First-principles data

a-Ge40Si18S42 (at.%) was studied in a learned potential, where its ρ_mass equals 2.936 g/cm³, its number density equals 37.16 atoms/nm³ and its average coordination number equals 3.108.

a-Ge49Sb7Se31S13 (at.%) was studied in r2SCAN with HSE06's shift (remark: a learned potential made the glass; this method failed a lab check: Tauc gap, between like materials), where its theoretical band gap energy by the Tauc method equals 0.841 eV.

Within r²SCAN, amorphous Zr60Si40 oxide (remark: a learned potential made the glass) is found to have a static dielectric constant ε0 of 12.3.

amorphous Al50Si28Y22 oxynitride with 20% N was studied in r2SCAN with HSE06's shift (remark: a learned potential made the glass), where its theoretical band gap energy by the Tauc method equals 5.07 eV and its optical constant n at 633 nm equals 1.799.

Within r2SCAN with HSE06's shift, a-P11Se62S27 (at.%) (remark: a learned potential made the glass) is found to have an optical constant n at 1550 nm of 2.454.

a-B2O3–SiO2–CaO (22.7 mol% B2O3, 39.3 mol% SiO2, 38 mol% CaO) was studied in r²SCAN (remark: a learned potential made the glass), where its static dielectric constant ε0 equals 6.77.

Within r2SCAN with HSE06's shift, a-Hf0.9Lu0.1O0.78N0.78 (remark: a learned potential made the glass) is found to have a theoretical band gap energy by the Tauc method of 3.29 eV and an optical constant n at 633 nm of 2.469.

a-SiO2–La2O3–GeO2 (62.5 mol% SiO2, 25 mol% La2O3, 12.5 mol% GeO2) was studied in r2SCAN with HSE06's shift (remark: a learned potential made the glass), where its optical constant n at 633 nm equals 1.757.

Within a learned potential, amorphous Ge18.5Si15Se66.5 is found to have a ρ_mass of 3.504 g/cm³, a number density of 30.07 atoms/nm³ and an average coordination number of 2.668.

a-Al2O3–SiO2–Li2O (41.9 mol% Al2O3, 45 mol% SiO2, 13.2 mol% Li2O) was studied in r²SCAN (remark: a learned potential made the glass), where its static dielectric constant ε0 equals 6.99.

a-B47C7N46 (at.%, 3.114 g/cc) was studied in r2SCAN+rVV10 (remark: a learned potential made the glass), where its Young's modulus of elasticity equals 528 GPa, its average coordination number equals 3.64, its average bond length equals 1.532 Å, its formation energy E_f equals -0.757 eV atom⁻¹ and its hydrostatic pressure P equals 12 GPa.

Within r²SCAN, Fe59Co20B21 metallic glass (at.%) (remark: a learned potential made the glass) is found to have a mass density ρm of 7.533 g/cm³, an average coordination number of 12.1, an average bond length of 2.455 Å and a formation energy E_f of 0.0142 eV atom⁻¹.

amorphous Zn52Al36Ga12 oxide was studied in r²SCAN (remark: a learned potential made the glass), where its static dielectric constant ε0 equals 10.6.

Within r²SCAN, a-SiO2–Y2O3 (78 mol% SiO2, 22 mol% Y2O3) (remark: a learned potential made the glass) is found to have an energy of formation of -3.218 eV atom⁻¹.

amorphous Ge36S50Se14 was studied in r²SCAN (remark: a learned potential made the glass), where its static dielectric constant ε0 equals 8.04.

amorphous Sb40Ag10Se50 was studied in r2SCAN with HSE06's shift (remark: a learned potential made the glass), where its optical constant n at 1550 nm equals 4.013.

Within r2SCAN+rVV10, a-Si0.74Mg0.26O0.89N0.57 (remark: a learned potential made the glass) is found to have a mass density ρm of 2.764 g/cm³, a Young's modulus of elasticity of 142 GPa, an average cation coordination number of 4.16, an average bond length of 1.795 Å and a formation energy E_f of -2.18 eV atom⁻¹.

Within r2SCAN with HSE06's shift, a-Ge25Te30Se45 (at.%) (remark: a learned potential made the glass) is found to have an optical constant n at 1550 nm of 2.921.

Within r2SCAN+rVV10, a-Ga13Ge25Sb32S30 (at.%) (remark: a learned potential made the glass) is found to have a mass density ρm of 4.819 g/cm³, a Young's modulus of elasticity of 44.2 GPa, an average coordination number of 3.24, an average bond length of 2.540 Å and a formation energy E_f of -0.165 eV atom⁻¹.

Within r²SCAN, a-SiO2–Al2O3 (71 mol% SiO2, 29 mol% Al2O3) (remark: a learned potential made the glass) is found to have a static dielectric constant ε0 of 5.34.

a-As50P8Se42 (at.%) was studied in r2SCAN with HSE06's shift (remark: a learned potential made the glass; this method failed a lab check: Tauc gap, between like materials), where its theoretical band gap energy by the Tauc method equals 1.26 eV.

Within r²SCAN, amorphous Ca65Zr21Mg9Pd5 (remark: a learned potential made the glass) is found to have a mass density ρm of 2.479 g/cm³, an average coordination number of 12.1, an average bond length of 3.650 Å and a formation energy E_f of 0.0581 eV atom⁻¹.

Within r2SCAN with HSE06's shift, a-La2O3–HfO2–Bi2O3 (36.8 mol% La2O3, 52.9 mol% HfO2, 10.3 mol% Bi2O3) (remark: a learned potential made the glass) is found to have a theoretical band gap energy by the Tauc method of 4.11 eV and an optical constant n at 633 nm of 2.119.

Within r²SCAN, a-SiO2–K2O–P2O5 (71 mol% SiO2, 19.4 mol% K2O, 9.7 mol% P2O5) (remark: a learned potential made the glass) is found to have a static dielectric constant ε0 of 5.38.